DFT results

* A15 niobium stannide: PBEsol electronic DOS in a window of about ±0.2 eV centered on the Fermi energy 1.460 states/eV per atom
* Ti2Rh (space group I4/mmm), biaxially strained by +1% in the (100) plane, cell otherwise fixed: r²SCAN lowest ω_opt(Γ) (< 0 if imaginary) 166.1 cm-1
* CeHI2 (space group P63/mmc): HSE12s net magnetization 0.25 μ_B/atom
* MnOsAl (space group P4/nmm): HSE06 (remark: doubtful: it includes the strain energy of another functional's geometry) formation enthalpy 0.38 eV per atom
* TaP (tantalum monophosphide) (space group I4_1md), -2.4% [110] uniaxial strain: PET-MAD-S 1.6+D3(BJ) (machine-learned potential) strain energy 9.662 meV per atom, tension-positive uniaxial stress -8.727 GPa
* ordered Hf0.5Zr0.5Au4 (space group P4/m): PET-OMat-S (machine-learned potential) (remark: without LO-TO splitting) highest optical phonon frequency at Γ 165 cm-1
* NbMo (space group Imma): r²SCAN room-temperature resistivity 5.8 μΩ cm
* ordered In0.5Ga0.5S0.75Se0.25 (space group Cm), (100) plane strained biaxially by +2%: rVV10 strain energy 5.505 meV per atom, mean in-plane normal stress in the tension-positive convention 1.652 GPa
* BaLuO6Br (space group P312): HSE03 computed minimum direct band gap 2.702 eV
* Au2In2Sb (space group P-3m1): LDA (remark: doubtful) electronic DOS in a window of about ±0.2 eV centered on the Fermi energy 0.386 states/eV per atom
* BaMgOPo (space group P6_3mc), biaxially strained by +3% in the (0001) plane, cell otherwise fixed: PET-MAD-S 1.6 (machine-learned potential) (remark: without LO-TO splitting) highest optical phonon frequency at Γ 607 cm-1
* Co7In (space group Fm-3m): r2SCAN+rVV10 net magnetization 1.50 μ_B/atom
* MgTl2SiTe4 (space group I-42m), +3% [100] uniaxial strain: PET-OMat-S (machine-learned potential) strain energy 1.853 meV per atom, tension-positive uniaxial stress 0.557 GPa
* Pb2CGe (space group P3m1): r²SCAN electronic DOS in a window of about ±0.4 eV centered on the Fermi energy 0.273 states/eV per atom
* Sr2FeO2F2 (space group I4/mmm): HSE06 lowest ω_opt(Γ) (< 0 if imaginary) 118.8 cm-1
* Pt3TeS5 (space group Cm), -1.5% [010] uniaxial strain: HSE06+D3(BJ) atomic volume 18.3 Å³ per atom
* ordered In0.4Ga0.4Al0.2P (space group R3m): PBEsol me* 0.10 m0
* Mg3Te2S (space group Cc), biaxially strained by +1.5% in the (001) plane, cell otherwise fixed: PBEsol lowest ω_opt(Γ) (< 0 if imaginary) 44.66 cm-1, average electronic part of the relative permittivity 5.298, orientationally averaged refractive index in the long-wavelength limit 2.302
* Ca3Cd2As4 (space group C2/m): r²SCAN d_avg (As site to first-shell neighbours) 2.860 Å
* ordered Mg0.6Zn0.4Se0.2Te0.8 (space group R3m): r²SCAN (remark: without LO-TO splitting) highest optical phonon frequency at Γ 317 cm-1
* Cu3N (cuprous nitride) (space group Pm-3m), (110) plane strained biaxially by +2.4%: r²SCAN lowest ω_opt(Γ) (< 0 if imaginary) 86.40 cm-1
* ZnInGaSeS2Te (space group P1): PET-OMAD-S+D3(BJ) (machine-learned potential) Hill shear modulus 22.94 GPa, polycrystalline Young's modulus (Hill) 58.39 GPa, highest Γ-point phonon frequency of the simulation cell 329.1 cm-1, ΔE_mix vs. P1 ZnInGaSe3Te and P1 ZnInGaS3Te 0.897 meV per atom, Poisson's ratio (Voigt–Reuss–Hill average) 0.273, longitudinal sound velocity vl (polycrystalline) 3.785 km s⁻¹
* PbFCl-type BaFCl, under +3.6% shear between [001] and [110]: PBEsol (remark: without LO-TO splitting) highest optical phonon frequency at Γ 283 cm-1
* NiAs-type MgS (space group P63/mmc): r²SCAN lowest ω_opt(Γ) (< 0 if imaginary) 168.7 cm-1, orientation-averaged phonon thermal conductivity at 300 K 9.672 W/m·K, in-plane (⊥ c) lattice thermal conductivity at 300 K 9.216 W/m·K, c-axis phonon thermal conductivity κph at T = 300 K 10.58 W/m·K, isotopically pure lattice thermal conductivity κ_pure at 300 K, averaged over x, y and z 10.17 W/m·K